CoPt3 in P4/nmm
functional: r2SCAN+rVV10
density of states within about 0.2 eV of the Fermi energy: 1.227 states/eV per atom
spin polarization near the Fermi level: -31.34 %

C$_{26}$H$_{16}$O$_2$ in P2/c, No. 13
functional: r2SCAN+D3(BJ)
formation energy per atom: -0.09 eV/atom

Ru$_5$AgCo$_4$ in P4/mmm, No. 123
functional: DFT-PBEsol
remark: doubtful
magnetic moment: 0.33 Bohr magnetons per atom

Ti2Au2C in R-3m
functional: MS2
density of states within about 0.2 eV of the Fermi energy: 0.449 states/eV per atom

InNi$_3$Sc$_4$ in R$\bar{3}$m, No. 166
functional: r2SCAN+rVV10
density of states within about 0.2 eV of the Fermi energy: 0.597 states/eV per atom

Hf6NO in R-3, at 6 GPa
functional: hybrid DFT (HSE06)
density of states within about 0.2 eV of the Fermi energy: 0.295 states/eV per atom

antifluorite Mg2Sn in Fm-3m
functional: DFT (r2SCAN)
lowest zone-center optical phonon frequency (negative if imaginary): 194.6 cm-1

Pb4SbAsBr2 in I-4m2, +1.5% biaxial strain in the (001) plane
functional: MS0
strain energy per atom: 3.723 meV per atom
mean in-plane normal stress in the tension-positive convention: 1.266 GPa